[rev-vdW-DF2] C5H4Et adsorbed on Rh(100), simulation cell of 1.82 nm² in the surface plane: work function (2.2 per nm²) = 3.82 eV, mean Bader charge per adsorbate (2.2 per nm²) = -0.28 e, work function (2.8 per nm²) = 3.71 eV, mean Bader charge per adsorbate (2.8 per nm²) = -0.31 e